Within r2SCAN+D3(BJ), a neutral H monovacancy (V_H) in cubic lanthanum dihydride (48-atom cell, H-rich) (remark: doubtful: it includes the strain energy of another functional's geometry) is found to have a formation energy of 1.62 eV.
Ca6SiCO2 (Fm-3m) was studied in MS2 (remark: doubtful: it includes the strain energy of another functional's geometry), where its energy of mixing from Ca3SiO and Ca3CO in the Pm-3m structure equals 14.26 meV/atom.
Within PBE, a neutral Cs monovacancy (V_Cs) in CsOs2O6 (I41/amd) (36-atom cell) is found to have a mean outward shift of the defect site's first shell of neighbours of 0.045 Å and a largest shift of a host atom of 0.158 Å.
Within PET-OMat-S+D3(BJ) (machine-learned potential), Mo3SSe4Te (Cm) is found to have a lowest optical phonon at the zone centre (negative if imaginary) of 83.00 cm⁻¹.
Within LDA, N replacing C (N_C) in TiNbC2 (R-3m) (1 in 14) is found to have a density of states within about 0.4 eV of the Fermi level of 0.333 states/eV per atom.
SbAs3P4 (P1) was studied in PBE+D3(BJ) (remark: doubtful), where its shear modulus (Hill average) equals 26.30 GPa, its Young's modulus (Hill average) equals 64.77 GPa and its Poisson's ratio (Hill average) equals 0.231.
A 2D sheet of ordered AlSe0.5S0.5 (R3m) (1 layer) was studied in HSE06@PBE, where its theoretical band gap equals 2.83 eV.
Within PBEsol, Mo replacing Bi (Mo_Bi) in lithium hexafluorobismuthate (R-3) (1 in 4) (remark: doubtful: it includes the strain energy of another functional's geometry) is found to have a substitution energy of -5.51 eV.
P replacing S (P_S) in KAuS (Cmcm) (1 in 8) was studied in HSE06@PBE, where its theoretical widest gap near the Fermi level equals 1.399 eV, its theoretical gap between filled and empty levels equals 1.158 eV, its net spin moment of the cell equals 1 μB and its largest spin moment on one atom equals 0.221 μB.
Within r2SCAN, O replacing N (O_N) (next to 3 Al and 3 Y) in Y2ScAlN4 (R-3m) (1 in 16) is found to have a theoretical widest gap near the Fermi level of 0.665 eV and a theoretical gap between filled and empty levels of 0.000 eV.
BiAs3Sb4Se6Te6 (Pm) was studied in RPBE+D3 (remark: doubtful: it includes the strain energy of another functional's geometry), where its formation energy equals -0.14 eV per atom.
Within LDA, Bi substituting for Ir (site 1 of 2) in WIr3O8 (Immm) (1 in 6) (remark: doubtful: it includes the strain energy of another functional's geometry) is found to have a substitution energy of -0.25 eV.